Calculated properties

Crystal	Space group	System	Theory	Remark	Result
Co3NiO8	R-3m	-	r²SCAN	doubtful: the cell's symmetry or starting geometry may have kept it from a lower structure	electronic DOS in a window of about ±0.4 eV centered on the Fermi energy 0.552 states/eV per atom; DOS spin polarization near E_F -79.12 %; largest single-site spin moment (m_max) 0.730 Bohr magnetons
Ru3Ge	P63/mmc, hexagonal	-	r²SCAN	-	a 5.460 Å; unit-cell edge length c 4.259 Å; ρ 11.35 g cm⁻³; mean nearest-neighbour (NN) spacing 2.635 Å; mean separation ⟨d⟩ between germanium and its 12 closest neighbors 2.682 Å
Sn8Si7C	P1, triclinic	gallium substituting for silicon (site 7 of 7), 1/14 substitution	r²SCAN+SOC	-	electronic DOS in a window of about ±0.4 eV centered on the Fermi energy 0.129 states/eV per atom
ordered Cs0.5K0.5ClF	I4mm, tetragonal	barium substituting for cesium, 1/5 substitution	MACE-MPA-0+D3(BJ) (machine-learned potential)	-	substitutional energy -4.26 eV